TlMgVBr6 (#5) by r2SCAN+U+rVV10 → calculated direct gap Eg^dir 1.29 eV, bandgap calculated with spin–orbit coupling (SOC) 1.14 eV
Pb2ZrTiO6 (#99) by GW (G₀W₀@r2SCAN) → calculated direct gap Eg^dir 4.16 eV, renormalisation factor Z at the valence-band maximum 0.77, renormalisation factor Z at the conduction-band minimum 0.83, bandgap calculated with spin–orbit coupling (SOC) 3.60 eV, calculated minimum vertical band gap in the presence of SOC 3.86 eV
Na2YNpO6 (#14) by r2SCAN → calculated direct gap Eg^dir 1.45 eV, bandgap calculated with spin–orbit coupling (SOC) 1.11 eV
AsS5F (#1) by HSE06 → calculated direct gap Eg^dir 2.20 eV, bandgap calculated with spin–orbit coupling (SOC) 1.89 eV